Simulation summary

HSE predicts that Na2O2Pt (Immm) has a computed lowest direct bandgap of 3.25 eV.
Boltzmann equation in r2SCAN, with Ga's mass set to 27 gives CaGa10O16 (R3m) (temperature: 300, mass of: Ga, mass: 27.0) a coherence fraction κC/(κP + κC) at 300 K from r2SCAN BTE calculations with one element's mass modified of 21.64 %, a r2SCAN BTE 4ph share of heat-carrying phonon scattering at T = 300 K with mass substitution on one element of 6.1 %, a Λ50 at 300 K (phonon BTE, r2SCAN, mass of one element changed) of 29.8 nm, a r2SCAN phonon thermal conductivity in the a direction at 300 K from Boltzmann transport theory with one element's mass artificially altered of 4.70 W/m·K, a b-direction κph at 300 K from the Peierls–Boltzmann equation at the r²SCAN level, with one element assigned a different atomic mass of 4.70 W/m·K and a c-axis lattice thermal conductivity at 300 K from the Boltzmann transport equation in r2SCAN with the atomic mass of one element altered of 6.21 W/m·K.
r2SCAN+rVV10 gives In3IrSc4(1 0 3) (P4/mmm) a surface energy of 1.49 J/m^2.
Boltzmann equation in r2SCAN+U predicts that CrH2MgO10P2V (P-1) (remark: without scattering by spins) has a ratio of κph along the most conductive direction to that along the least conductive (300 K, Boltzmann equation, r²SCAN+U) of 1.61, a lattice thermal conductivity along the least conductive direction at 300 K (BTE, r2SCAN+U) of 8.32 W/m·K, a directionally averaged κL at 300 K (BTE, r2SCAN+U) of 11.23 W/m·K and an average κ_lat (r2SCAN+U, 300 K, grain size 50 nm) of 6.3 W/m·K.
r2SCAN+DMFT at 600 K with no U on the anions predicts that GdNi7O12 (Im-3) has a DMFT optical spectral weight below 0.5 eV relative to band theory of 90 %, a T_vis of a 10 nm metal film from DMFT of 46 %, a solar-weighted absorptance of a smooth, flat surface from dynamical mean-field theory of 60.2 %, a DMFT absorption coefficient at 5000 nm of 27.1 per μm, a DMFT reflectance at 5000 nm of 88 % and an energy gap of the paramagnetic phase in the DMFT optical-response calculation of 0.0 eV.
the Boltzmann equation for a metal (r2SCAN, scaled by Ziman's formula, with PBEsol's spin-orbit correction) gives As2PtSr2 (C2/m) a phonon contribution to the resistivity at 77 K from Ziman's formula with the r2SCAN functional and any spin-orbit coupling (SOC) correction of 21.86 μΩ·cm.
r²SCAN gives NiSi3Th2 (P-6m2) a magnetic moment of 0.00 μB per atom.
r2SCAN+rVV10 gives ilmenite sodium niobate(10-14) a surface energy of 0.74 J/m^2.
r²SCAN predicts that CrCoB3 (Cmcm) has an E_f of -0.32 eV atom⁻¹.
r2SCAN+rVV10 gives CEr2S (R-3m) (remark: 4f moments left out) a magnetic moment of 0.00 μB per atom.
Boltzmann equation in r2SCAN+rVV10 predicts that Cu3GaTe4 (Pmn21) (remark: without scattering by electrons; metallic, and in good metals electrons carry most of the heat; the lattice part leaves out scattering by electrons, so may be too high) has a κL,max/κL,min at 300 K (r2SCAN, BTE) of 1.42, a smallest principal value of the lattice thermal conductivity tensor at 300 K from the Boltzmann transport equation with r²SCAN of 8.32 W/m·K and a mean phonon thermal conductivity κph at 300 K calculated using r2SCAN with van der Waals corrections of 9.59 W/m·K.
r2SCAN+DMFT at 600 K with a fixed double counting predicts that MgMn6Sn6 (P6/mmm) has a T_vis of a 10 nm metal film from DMFT of 18 %, an energy gap of the paramagnetic phase in the DMFT optical-response calculation of 0.0 eV, a DMFT optical spectral weight below 0.5 eV relative to band theory of 68 %, a DMFT absorption coefficient at 5000 nm of 20.6 per μm, a DMFT reflectance at 5000 nm of 78 % and a solar-weighted absorptance of a smooth, flat surface from dynamical mean-field theory of 41.7 %.